Relaxed structures from a DFT study of these cases:
- bis(acetylacetonato)dioxomolybdenum adsorbed on a full inhibitor layer of aniline (bound by aniline → C6H6N* + ½ H2; 4.5 per nm²) on bare TiN(100)
- the reaction MoO2(acac)2 → C10H13MoO6* + H* (by C-H scission, on the surface's metal atoms; MoO2(acac)2 = bis(acetylacetonato)dioxomolybdenum) at a full inhibitor layer of aniline (bound by aniline → C6H6N* + ½ H2; 4.5 per nm²) on bare TiN(100)
- the reaction [C6H5N]H* + MoO2(acac)2 → [C6H5N]MoO(OH)(acac)2* (MoO2(acac)2 = bis(acetylacetonato)dioxomolybdenum) at a full inhibitor layer of aniline (bound by aniline → C6H6N* + ½ H2; 4.5 per nm²) on bare TiN(100)
- bis(acetylacetonato)dioxomolybdenum adsorbed on a full inhibitor layer of aniline (bound by aniline → C6H6N* + ½ H2; 4.5 per nm²), less one molecule per cell, on bare TiN(100)
- the reaction [C6H5N]H* + MoO2(acac)2 → [C6H5N]MoO2(acac)* + Hacac (MoO2(acac)2 = bis(acetylacetonato)dioxomolybdenum) at a full inhibitor layer of aniline (bound by aniline → C6H6N* + ½ H2; 4.5 per nm²), less one molecule per cell, on bare TiN(100)
- the reaction MoO2(acac)2 → C10H13MoO6* + H* (by C-H scission, on the surface's metal atoms; MoO2(acac)2 = bis(acetylacetonato)dioxomolybdenum) at a full inhibitor layer of aniline (bound by aniline → C6H6N* + ½ H2; 4.5 per nm²), less one molecule per cell, on bare TiN(100)

They can include metastable forms and reference structures, such as a clean host or a free molecule. Learned potentials proposed many of the starting structures, and made any amorphous part.

A slab (C52H56MoN87O6Ti80), relaxed in r2SCAN+rVV10 with the first 80 atoms held:
282
Lattice="13.3585 0 0 0 13.3585 0 0 0 30" pbc="T T F"
N 0 0 6
N 6.679 0 6
Ti 4.676 0.668 6
Ti 11.355 0.668 6
N 2.672 1.336 6
N 9.351 1.336 6
Ti 0.668 2.004 6
Ti 7.347 2.004 6
N 5.343 2.672 6
N 12.023 2.672 6
Ti 3.34 3.34 6
Ti 10.019 3.34 6
N 1.336 4.008 6
N 8.015 4.008 6
Ti 6.011 4.676 6
Ti 12.691 4.676 6
N 4.008 5.343 6
N 10.687 5.343 6
Ti 2.004 6.011 6
Ti 8.683 6.011 6
N 0 6.679 6
N 6.679 6.679 6
Ti 4.676 7.347 6
Ti 11.355 7.347 6
N 2.672 8.015 6
N 9.351 8.015 6
Ti 0.668 8.683 6
Ti 7.347 8.683 6
N 5.343 9.351 6
N 12.023 9.351 6
Ti 3.34 10.019 6
Ti 10.019 10.019 6
N 1.336 10.687 6
N 8.015 10.687 6
Ti 6.011 11.355 6
Ti 12.691 11.355 6
N 4.008 12.023 6
N 10.687 12.023 6
Ti 2.004 12.691 6
Ti 8.683 12.691 6
Ti 0 0 8.112
Ti 6.679 0 8.112
N 4.676 0.668 8.112
N 11.355 0.668 8.112
Ti 2.672 1.336 8.112
Ti 9.351 1.336 8.112
N 0.668 2.004 8.112
N 7.347 2.004 8.112
Ti 5.343 2.672 8.112
Ti 12.023 2.672 8.112
N 3.34 3.34 8.112
N 10.019 3.34 8.112
Ti 1.336 4.008 8.112
Ti 8.015 4.008 8.112
N 6.011 4.676 8.112
N 12.691 4.676 8.112
Ti 4.008 5.343 8.112
Ti 10.687 5.343 8.112
N 2.004 6.011 8.112
N 8.683 6.011 8.112
Ti 0 6.679 8.112
Ti 6.679 6.679 8.112
N 4.676 7.347 8.112
N 11.355 7.347 8.112
Ti 2.672 8.015 8.112
Ti 9.351 8.015 8.112
N 0.668 8.683 8.112
N 7.347 8.683 8.112
Ti 5.343 9.351 8.112
Ti 12.023 9.351 8.112
N 3.34 10.019 8.112
N 10.019 10.019 8.112
Ti 1.336 10.687 8.112
Ti 8.015 10.687 8.112
N 6.011 11.355 8.112
N 12.691 11.355 8.112
Ti 4.008 12.023 8.112
Ti 10.687 12.023 8.112
N 2.004 12.691 8.112
N 8.683 12.691 8.112
N 13.354 0.007 10.241
Ti 4.684 0.657 10.227
Ti 11.34 0.667 10.234
N 2.677 1.332 10.248
N 9.35 1.332 10.241
Ti 0.688 2.026 10.21
Ti 7.36 1.989 10.237
N 5.343 2.678 10.242
N 12.019 2.679 10.239
Ti 3.316 3.345 10.228
Ti 9.988 3.357 10.226
Ti 6.055 4.692 10.231
Ti 12.725 4.689 10.221
N 4.009 5.344 10.248
N 10.688 5.344 10.247
Ti 1.967 6.013 10.23
Ti 8.649 6.007 10.223
Ti 4.7 7.337 10.228
Ti 11.387 7.332 10.224
N 2.681 8.008 10.249
N 9.36 8.011 10.238
Ti 0.677 8.674 10.225
Ti 7.348 8.677 10.233
N 5.338 9.359 10.241
N 12.016 9.353 10.236
Ti 3.309 10.029 10.235
Ti 9.982 10.038 10.221
Ti 12.728 11.34 10.215
Ti 6.055 11.366 10.235
N 4.014 12.019 10.249
N 10.687 12.024 10.243
Ti 1.995 12.685 10.224
Ti 8.645 12.688 10.221
N 6.672 0.005 10.26
N 1.34 4.013 10.255
N 8.016 4.001 10.259
N 0.002 6.683 10.258
N 6.68 6.685 10.262
N 1.338 10.682 10.252
N 8.016 10.682 10.255
Ti 5.349 2.66 12.221
Ti 12.04 2.661 12.219
Ti 4.012 5.352 12.239
Ti 9.349 8.024 12.216
Ti 5.361 9.343 12.224
Ti 12.038 9.358 12.221
Ti 3.987 12.029 12.25
Ti 10.69 12.031 12.228
Ti 13.351 13.351 12.233
N 4.642 0.671 12.325
Ti 2.646 1.348 12.288
Ti 9.347 1.331 12.272
N 0.655 1.994 12.281
N 7.339 1.987 12.314
N 3.362 3.344 12.343
N 10.04 3.347 12.313
N 6.016 4.679 12.348
N 12.672 4.674 12.319
Ti 10.693 5.339 12.255
N 8.706 6.017 12.331
N 4.661 7.352 12.344
N 11.347 7.367 12.326
Ti 2.66 8.022 12.259
N 0.667 8.671 12.303
N 7.359 8.683 12.335
N 3.352 10.026 12.349
N 10.035 10.02 12.341
N 6.011 11.353 12.34
N 12.674 11.367 12.347
N 1.999 12.693 12.337
N 8.692 12.699 12.325
N 11.362 0.669 12.383
N 2.016 6.018 12.36
Ti 1.372 4.022 12.484
Ti 8.038 4.002 12.494
Ti 6.668 6.67 12.524
Ti 13.328 6.685 12.527
Ti 1.341 10.688 12.486
Ti 6.65 13.343 12.518
Ti 8.059 10.684 12.556
H 10.07 2.06 14.171
H 10.6 6.434 14.303
H 3.213 8.877 14.378
N 6.448 0.107 14.492
N 1.238 3.799 14.456
N 8.028 3.79 14.478
H 4.91 4.809 14.487
N 13.264 6.608 14.514
N 6.696 6.82 14.512
N 1.128 10.54 14.46
N 8.095 10.773 14.516
H 3.114 1.919 14.602
H 10.108 8.995 14.667
H 5.33 11.032 14.681
H 6.911 0.955 14.814
H 0.543 4.449 14.813
H 7.326 7.558 14.821
H 0.412 11.166 14.816
H 7.533 11.59 14.766
C 2.125 1.603 14.944
H 7.39 4.434 14.939
H 0.816 6.781 14.939
C 9.374 1.823 14.973
C 1.104 2.575 15.051
C 11.016 5.946 15.181
C 2.528 8.704 15.207
C 8.411 2.8 15.332
C 12.398 6.074 15.436
C 1.449 9.598 15.389
H 2.757 12.964 15.405
C 1.958 0.331 15.482
C 5.143 5.201 15.473
C 5.049 11.717 15.474
C 5.568 13.028 15.464
H 10.37 13.352 15.462
C 6.092 6.239 15.599
C 9.657 9.256 15.622
C 13.273 2.211 15.715
C 8.603 10.191 15.652
C 9.639 0.727 15.788
H 12.482 2.948 15.821
H 9.083 5.459 15.931
H 3.717 7.125 16.022
C 10.143 5.46 16.144
C 0.779 13.35 16.136
C 2.867 7.773 16.182
C 13.125 0.944 16.252
C 5.211 0.512 16.538
H 5.536 1.544 16.52
H 3.783 3.859 16.452
C 7.847 2.681 16.623
C 4.528 4.637 16.584
C 0.717 9.478 16.592
H 3.992 10.218 16.578
C 4.327 11.247 16.569
H 0.674 12.372 16.59
C 12.857 5.613 16.693
H 11.012 8.034 16.739
H 13.211 10.12 16.744
H 12.208 0.696 16.775
C 10.183 8.729 16.795
H 0.56 5.653 16.908
C 6.408 6.663 16.909
C 8.083 10.538 16.92
C 8.996 0.581 17.008
H 7.144 3.44 16.957
H 7.137 7.459 17.038
H 7.261 11.245 16.969
C 8.13 1.593 17.429
C 10.612 5.024 17.375
C 2.148 7.691 17.368
C 4.49 0.038 17.617
C 11.981 5.093 17.632
C 1.068 8.553 17.557
H 9.179 13.07 17.627
C 4.061 12.071 17.654
C 4.85 5.074 17.865
O 2.248 2.729 17.993
C 5.797 6.09 18.01
C 9.658 9.083 18.033
H 9.92 4.647 18.117
H 2.424 6.957 18.116
C 8.598 9.987 18.08
H 4.265 0.709 18.437
H 7.639 1.516 18.394
H 0.478 8.497 18.466
H 3.524 11.694 18.514
H 10.611 2.363 18.571
H 12.38 4.709 18.565
H 4.373 4.627 18.729
H 1.236 11.321 18.739
H 10.062 8.652 18.941
H 6.064 6.451 18.998
H 8.162 10.267 19.034
O 13.192 2.496 19.429
O 1.596 0.45 19.577
C 12.306 1.613 19.589
C 10.887 2.08 19.591
Mo 2.006 2.413 19.638
C 12.599 0.241 19.724
H 0.273 6.553 19.723
C 0.776 11.621 19.684
C 0.525 13.092 19.663
H 13.217 11.054 19.828
H 11.779 12.903 19.823
H 10.195 1.313 19.932
O 1.688 4.36 20.077
H 10.799 2.976 20.209
O 3.563 2.211 20.28
H 1.785 6.899 20.547
H 1.492 11.385 20.475
C 0.803 6.438 20.673
C 0.965 4.978 20.949
H 0.253 6.947 21.461
O 1.194 2.212 21.693
C 0.37 4.387 22.049
C 0.541 3.028 22.39
H 13.15 5.016 22.709
H 12.5 1.781 23.379
C 13.282 2.494 23.649
H 0.677 1.942 24.21
H 12.852 3.277 24.271

A slab (C52H56MoN87O6Ti80), relaxed in r2SCAN+rVV10 with the first 80 atoms held:
282
Lattice="13.3585 0 0 0 13.3585 0 0 0 30" pbc="T T F"
N 0 0 6
N 6.679 0 6
Ti 4.676 0.668 6
Ti 11.355 0.668 6
N 2.672 1.336 6
N 9.351 1.336 6
Ti 0.668 2.004 6
Ti 7.347 2.004 6
N 5.343 2.672 6
N 12.023 2.672 6
Ti 3.34 3.34 6
Ti 10.019 3.34 6
N 1.336 4.008 6
N 8.015 4.008 6
Ti 6.011 4.676 6
Ti 12.691 4.676 6
N 4.008 5.343 6
N 10.687 5.343 6
Ti 2.004 6.011 6
Ti 8.683 6.011 6
N 0 6.679 6
N 6.679 6.679 6
Ti 4.676 7.347 6
Ti 11.355 7.347 6
N 2.672 8.015 6
N 9.351 8.015 6
Ti 0.668 8.683 6
Ti 7.347 8.683 6
N 5.343 9.351 6
N 12.023 9.351 6
Ti 3.34 10.019 6
Ti 10.019 10.019 6
N 1.336 10.687 6
N 8.015 10.687 6
Ti 6.011 11.355 6
Ti 12.691 11.355 6
N 4.008 12.023 6
N 10.687 12.023 6
Ti 2.004 12.691 6
Ti 8.683 12.691 6
Ti 0 0 8.112
Ti 6.679 0 8.112
N 4.676 0.668 8.112
N 11.355 0.668 8.112
Ti 2.672 1.336 8.112
Ti 9.351 1.336 8.112
N 0.668 2.004 8.112
N 7.347 2.004 8.112
Ti 5.343 2.672 8.112
Ti 12.023 2.672 8.112
N 3.34 3.34 8.112
N 10.019 3.34 8.112
Ti 1.336 4.008 8.112
Ti 8.015 4.008 8.112
N 6.011 4.676 8.112
N 12.691 4.676 8.112
Ti 4.008 5.343 8.112
Ti 10.687 5.343 8.112
N 2.004 6.011 8.112
N 8.683 6.011 8.112
Ti 0 6.679 8.112
Ti 6.679 6.679 8.112
N 4.676 7.347 8.112
N 11.355 7.347 8.112
Ti 2.672 8.015 8.112
Ti 9.351 8.015 8.112
N 0.668 8.683 8.112
N 7.347 8.683 8.112
Ti 5.343 9.351 8.112
Ti 12.023 9.351 8.112
N 3.34 10.019 8.112
N 10.019 10.019 8.112
Ti 1.336 10.687 8.112
Ti 8.015 10.687 8.112
N 6.011 11.355 8.112
N 12.691 11.355 8.112
Ti 4.008 12.023 8.112
Ti 10.687 12.023 8.112
N 2.004 12.691 8.112
N 8.683 12.691 8.112
N 13.354 -0.001 10.231
Ti 4.695 0.676 10.227
Ti 11.363 0.66 10.235
N 2.678 1.336 10.244
N 9.347 1.331 10.248
Ti 0.676 2.015 10.206
N 12.025 2.675 10.243
Ti 10.009 3.342 10.217
Ti 3.366 3.374 10.229
Ti 12.719 4.682 10.231
N 10.684 5.341 10.233
Ti 1.98 6.015 10.245
Ti 8.633 6.005 10.224
N 0.006 6.676 10.249
Ti 4.705 7.309 10.219
Ti 11.393 7.326 10.214
N 2.682 8.01 10.241
N 9.358 8.009 10.24
Ti 0.667 8.672 10.215
Ti 7.342 8.683 10.232
N 5.332 9.357 10.245
N 12.01 9.351 10.232
Ti 3.301 10.029 10.228
Ti 9.976 10.038 10.223
Ti 12.728 11.345 10.224
Ti 6.055 11.371 10.231
N 4.01 12.023 10.244
N 10.684 12.023 10.245
Ti 1.977 12.673 10.221
Ti 8.644 12.685 10.222
N 6.674 0.011 10.266
Ti 7.33 2.013 10.263
N 5.343 2.68 10.278
N 1.351 4.012 10.255
N 8.018 3.999 10.27
Ti 6.029 4.678 10.262
N 4.01 5.35 10.268
N 6.678 6.683 10.264
N 1.333 10.678 10.252
N 8.01 10.683 10.259
Ti 2.641 1.328 12.249
N 0.669 1.995 12.247
N 3.325 3.34 12.25
Ti 10.704 5.321 12.212
Ti 2.648 8.021 12.228
Ti 9.354 8.018 12.225
Ti 12.032 9.344 12.215
Ti 5.334 9.351 12.222
Ti 3.977 12.026 12.233
Ti 10.682 12.022 12.238
N 4.624 0.653 12.303
N 11.343 0.659 12.345
Ti 9.375 1.341 12.251
Ti 12.062 2.653 12.265
N 10.062 3.314 12.294
Ti 1.392 4.032 12.339
N 6.034 4.681 12.337
N 12.694 4.666 12.346
N 8.71 6.027 12.305
N 11.363 7.346 12.302
N 4.668 7.384 12.336
N 0.661 8.67 12.274
N 7.34 8.672 12.332
N 10.02 10.007 12.339
N 12.664 11.352 12.342
N 2.004 12.681 12.314
N 8.7 12.697 12.327
Ti 13.349 13.354 12.274
N 7.351 2.018 12.361
Ti 5.306 2.673 12.436
Ti 4.036 5.404 12.438
N 1.991 6.042 12.37
N 3.334 10.018 12.382
N 5.999 11.351 12.359
Ti 8.054 4.01 12.477
Ti 1.328 10.656 12.493
Ti 8.038 10.684 12.544
Ti 6.644 13.35 12.499
Ti 6.686 6.717 12.588
Ti 13.315 6.675 12.582
N 6.465 0.265 14.445
H 8.485 1.564 14.442
O 4.791 2.795 14.399
O 4.087 5.333 14.392
H 10.499 6.747 14.352
N 8.562 4.209 14.453
N 6.695 6.549 14.526
N 13.196 6.821 14.544
N 1.015 10.596 14.462
N 7.994 10.72 14.508
H 10.67 10.65 14.467
H 6.836 5.54 14.62
H 4.753 11.519 14.556
H 6.839 1.174 14.694
N 2.02 3.876 14.724
H 8.732 5.179 14.702
H 2.639 8.468 14.744
H 0.242 11.22 14.664
H 7.032 10.759 14.838
C 1.101 0.321 14.933
C 13.071 0.406 14.932
H 2.965 1.379 14.919
C 1.883 1.47 14.866
C 1.276 2.738 14.896
C 12.465 1.681 14.989
C 13.226 2.825 15.011
H 0.759 6.826 14.98
H 1.6 12.721 14.977
H 12.442 12.888 15.046
H 11.391 1.752 15.065
H 12.769 3.805 15.118
H 1.518 4.676 15.12
H 5.638 8.92 15.248
C 9.056 1.983 15.263
C 10.88 7.195 15.262
C 9.168 3.385 15.358
C 10.238 10.953 15.416
Mo 4.012 3.941 15.52
C 12.269 7.249 15.481
C 4.941 12.036 15.496
C 5.819 13.134 15.539
C 1.503 10.081 15.633
C 8.837 10.957 15.56
C 2.343 8.955 15.672
C 6.603 7.073 15.794
H 8.918 7.632 15.979
C 6.065 8.338 16.061
H 9.38 0.071 16.155
C 9.975 7.66 16.203
C 9.539 1.137 16.251
C 9.924 3.885 16.447
H 12.133 11.086 16.375
H 10.076 4.957 16.534
C 11.064 11.188 16.501
H 3.727 10.685 16.598
O 5.772 3.61 16.65
H 7.54 5.361 16.69
C 12.687 7.761 16.725
C 4.372 11.544 16.66
C 6.058 0.361 16.801
H 6.731 1.204 16.837
C 8.326 11.218 16.849
O 3.156 2.831 16.936
C 7.099 6.33 16.887
H 3.421 7.556 16.865
H 0.384 7.78 16.95
C 2.798 8.44 16.876
C 1.179 10.689 16.866
H 0.592 11.6 16.864
O 1.076 5.238 16.95
H 7.253 11.23 16.99
O 3.839 5.35 17.089
C 10.232 1.653 17.34
C 10.443 3.03 17.405
C 10.407 8.154 17.425
C 6.036 8.827 17.358
H 5.604 9.796 17.548
H 2.59 0.416 17.555
H 7.815 2.67 17.697
C 11.775 8.195 17.671
C 2.242 2.505 17.8
C 10.546 11.47 17.758
C 5.916 3.645 17.919
C 0.719 4.576 17.929
C 9.163 11.479 17.918
C 4.662 12.1 17.898
C 5.513 13.2 17.955
H 10.621 0.99 18.102
H 9.691 8.522 18.148
C 2.448 9.048 18.081
C 1.639 10.178 18.063
H 11.011 3.448 18.228
C 7.076 6.832 18.173
C 1.192 3.261 18.274
C 4.077 5.163 18.326
H 12.182 5.504 18.307
C 2.444 1.133 18.365
C 6.539 8.09 18.423
C 7.185 3.079 18.478
H 12.147 8.582 18.614
H 11.208 11.643 18.599
C 5.01 4.24 18.792
H 4.218 11.684 18.795
H 5.752 0.297 18.911
C 13.056 5.18 18.874
H 2.449 6.413 18.897
H 8.726 11.69 18.889
H 1.608 0.821 18.989
H 3.363 1.119 18.955
H 7.742 3.863 18.997
H 7.494 6.244 18.984
H 2.817 8.664 19.021
H 1.379 10.678 18.99
H 0.635 2.775 19.065
H 6.962 2.305 19.215
H 0.122 6.087 19.312
C 3.399 6.072 19.3
H 6.52 8.5 19.427
H 4.044 6.942 19.453
H 12.758 4.507 19.677
H 5.202 4.189 19.855
H 3.259 5.577 20.261

A slab (C52H56MoN87O6Ti80, net moment 1.4 μB), relaxed in r2SCAN+rVV10 with the first 80 atoms held:
282
Lattice="13.3585 0 0 0 13.3585 0 0 0 30" pbc="T T F"
N 0 0 6
N 6.679 0 6
Ti 4.676 0.668 6
Ti 11.355 0.668 6
N 2.672 1.336 6
N 9.351 1.336 6
Ti 0.668 2.004 6
Ti 7.347 2.004 6
N 5.343 2.672 6
N 12.023 2.672 6
Ti 3.34 3.34 6
Ti 10.019 3.34 6
N 1.336 4.008 6
N 8.015 4.008 6
Ti 6.011 4.676 6
Ti 12.691 4.676 6
N 4.008 5.343 6
N 10.687 5.343 6
Ti 2.004 6.011 6
Ti 8.683 6.011 6
N 0 6.679 6
N 6.679 6.679 6
Ti 4.676 7.347 6
Ti 11.355 7.347 6
N 2.672 8.015 6
N 9.351 8.015 6
Ti 0.668 8.683 6
Ti 7.347 8.683 6
N 5.343 9.351 6
N 12.023 9.351 6
Ti 3.34 10.019 6
Ti 10.019 10.019 6
N 1.336 10.687 6
N 8.015 10.687 6
Ti 6.011 11.355 6
Ti 12.691 11.355 6
N 4.008 12.023 6
N 10.687 12.023 6
Ti 2.004 12.691 6
Ti 8.683 12.691 6
Ti 0 0 8.112
Ti 6.679 0 8.112
N 4.676 0.668 8.112
N 11.355 0.668 8.112
Ti 2.672 1.336 8.112
Ti 9.351 1.336 8.112
N 0.668 2.004 8.112
N 7.347 2.004 8.112
Ti 5.343 2.672 8.112
Ti 12.023 2.672 8.112
N 3.34 3.34 8.112
N 10.019 3.34 8.112
Ti 1.336 4.008 8.112
Ti 8.015 4.008 8.112
N 6.011 4.676 8.112
N 12.691 4.676 8.112
Ti 4.008 5.343 8.112
Ti 10.687 5.343 8.112
N 2.004 6.011 8.112
N 8.683 6.011 8.112
Ti 0 6.679 8.112
Ti 6.679 6.679 8.112
N 4.676 7.347 8.112
N 11.355 7.347 8.112
Ti 2.672 8.015 8.112
Ti 9.351 8.015 8.112
N 0.668 8.683 8.112
N 7.347 8.683 8.112
Ti 5.343 9.351 8.112
Ti 12.023 9.351 8.112
N 3.34 10.019 8.112
N 10.019 10.019 8.112
Ti 1.336 10.687 8.112
Ti 8.015 10.687 8.112
N 6.011 11.355 8.112
N 12.691 11.355 8.112
Ti 4.008 12.023 8.112
Ti 10.687 12.023 8.112
N 2.004 12.691 8.112
N 8.683 12.691 8.112
N 13.354 -0.001 10.231
Ti 4.694 0.677 10.227
Ti 11.363 0.66 10.236
N 2.678 1.337 10.245
N 9.347 1.331 10.249
Ti 0.676 2.016 10.207
N 12.025 2.674 10.244
Ti 10.009 3.342 10.217
Ti 3.367 3.382 10.226
Ti 12.72 4.682 10.231
N 10.684 5.34 10.233
Ti 1.983 6.012 10.244
Ti 8.634 6.003 10.224
N 0.008 6.674 10.249
Ti 4.702 7.302 10.212
Ti 11.394 7.325 10.214
N 2.682 8.01 10.239
N 9.358 8.008 10.24
Ti 0.666 8.67 10.214
Ti 7.342 8.682 10.232
N 5.331 9.354 10.247
N 12.011 9.351 10.231
Ti 3.302 10.03 10.23
Ti 9.976 10.037 10.223
Ti 12.729 11.344 10.223
Ti 6.054 11.371 10.231
N 4.01 12.024 10.243
N 10.684 12.022 10.244
Ti 1.977 12.673 10.222
Ti 8.644 12.684 10.221
N 6.673 0.011 10.265
Ti 7.33 2.014 10.262
N 5.343 2.679 10.281
N 1.35 4.01 10.254
N 8.016 4 10.27
Ti 6.024 4.678 10.26
N 4.012 5.351 10.271
N 6.678 6.682 10.264
N 1.333 10.678 10.252
N 8.01 10.683 10.258
Ti 2.639 1.323 12.249
N 0.668 1.994 12.246
N 3.326 3.345 12.245
Ti 10.703 5.32 12.212
Ti 2.649 8.022 12.224
Ti 9.357 8.018 12.225
Ti 12.033 9.344 12.215
Ti 5.335 9.355 12.221
Ti 3.976 12.024 12.234
Ti 10.682 12.02 12.237
N 4.623 0.658 12.3
N 11.343 0.657 12.345
Ti 9.376 1.34 12.251
Ti 12.062 2.653 12.267
N 10.061 3.315 12.296
Ti 1.394 4.034 12.343
N 6.031 4.68 12.334
N 12.695 4.665 12.346
N 8.712 6.025 12.305
N 11.365 7.345 12.304
N 4.666 7.378 12.327
N 0.662 8.668 12.274
N 7.34 8.671 12.332
N 10.021 10.007 12.339
N 12.664 11.35 12.341
N 2.005 12.68 12.315
N 8.701 12.696 12.325
Ti 13.348 13.352 12.277
N 7.351 2.018 12.359
N 1.993 6.038 12.365
N 3.335 10.015 12.383
N 5.999 11.35 12.358
Ti 5.307 2.676 12.457
Ti 8.059 4.007 12.483
Ti 1.327 10.655 12.494
Ti 8.039 10.681 12.544
Ti 6.644 13.348 12.495
Ti 4.03 5.408 12.573
Ti 6.693 6.718 12.581
Ti 13.312 6.675 12.587
N 6.459 0.255 14.438
H 8.474 1.551 14.429
O 4.811 2.79 14.394
O 4.077 5.372 14.409
H 10.5 6.707 14.356
N 8.545 4.196 14.455
N 6.69 6.554 14.515
N 13.196 6.814 14.544
N 1.015 10.586 14.46
H 10.672 10.627 14.474
N 7.995 10.72 14.506
H 4.762 11.492 14.542
H 6.79 5.54 14.608
H 6.821 1.168 14.688
N 1.997 3.863 14.699
H 8.699 5.166 14.717
H 2.633 8.449 14.732
H 0.245 11.212 14.666
H 7.033 10.77 14.834
C 1.094 0.308 14.93
C 13.063 0.385 14.93
H 2.951 1.377 14.9
C 1.867 1.461 14.854
C 1.253 2.727 14.882
C 12.45 1.657 14.991
C 13.204 2.806 15.008
H 0.759 6.821 14.981
H 1.6 12.712 14.978
H 11.377 1.721 15.073
H 12.743 3.783 15.122
H 1.498 4.663 15.099
H 12.439 12.864 15.051
H 5.667 8.941 15.238
C 9.04 1.968 15.255
C 10.878 7.16 15.265
C 9.144 3.368 15.363
C 10.239 10.929 15.422
Mo 3.975 3.882 15.549
C 12.266 7.232 15.483
C 4.937 12.018 15.481
C 5.806 13.121 15.527
C 1.502 10.063 15.628
C 8.838 10.947 15.561
C 2.339 8.934 15.662
C 6.59 7.073 15.785
H 8.911 7.574 15.984
H 9.365 0.05 16.135
C 6.075 8.346 16.053
C 9.518 1.116 16.241
C 9.967 7.617 16.206
H 12.132 11.049 16.387
C 9.887 3.864 16.462
C 11.064 11.159 16.509
H 10.032 4.936 16.558
H 3.726 10.661 16.581
C 4.362 11.527 16.643
O 5.77 3.572 16.672
H 7.476 5.335 16.68
C 12.679 7.746 16.727
C 6.031 0.357 16.787
H 6.692 1.209 16.821
H 3.416 7.528 16.847
C 8.324 11.212 16.848
O 1.038 5.189 16.95
C 7.059 6.314 16.878
C 2.797 8.415 16.862
C 1.18 10.667 16.863
H 0.594 11.579 16.865
O 3.112 2.791 16.969
H 0.376 7.773 16.951
H 7.252 11.236 16.985
O 3.81 5.322 17.091
C 10.2 1.626 17.338
C 10.403 3.004 17.417
C 10.396 8.119 17.425
C 6.043 8.829 17.352
H 5.627 9.806 17.543
H 2.534 0.383 17.609
C 11.763 8.175 17.672
C 2.206 2.476 17.84
H 7.773 2.575 17.769
C 10.544 11.445 17.765
C 5.896 3.613 17.939
C 0.682 4.544 17.941
C 9.16 11.465 17.921
C 4.636 12.093 17.88
C 5.478 13.201 17.939
H 10.585 0.96 18.099
H 9.676 8.482 18.148
C 2.452 9.022 18.069
C 1.643 10.152 18.058
H 10.963 3.418 18.247
C 7.034 6.81 18.167
C 1.157 3.239 18.311
C 4.049 5.136 18.329
H 12.142 5.478 18.296
C 2.404 1.107 18.415
C 6.522 8.078 18.417
C 7.16 3.057 18.523
H 12.131 8.566 18.615
H 11.204 11.613 18.608
C 4.982 4.218 18.802
H 4.187 11.679 18.775
H 5.704 0.307 18.893
C 13.013 5.161 18.872
H 2.42 6.388 18.893
H 8.721 11.68 18.89
H 1.572 0.808 19.049
H 3.329 1.09 18.995
H 7.745 3.864 18.97
H 7.43 6.21 18.979
H 2.822 8.634 19.007
H 1.385 10.649 18.987
H 0.605 2.765 19.113
H 6.93 2.349 19.323
C 3.367 6.045 19.301
H 0.078 6.073 19.301
H 6.502 8.483 19.423
H 4.013 6.913 19.46
H 12.711 4.499 19.682
H 5.168 4.173 19.867
H 3.22 5.549 20.26
